Crystal  System  Functional  Remark  min E_seg vs. substitutional solute in bulk Cu (E_seg < 0: segregation favored) [eV]
Bi at the Σ7 (321)[-111] symmetric tilt grain boundary in fcc Cu  one solute atom per 0.96 nm²  r2SCAN meta-GGA  this method missed its lab check  -1.23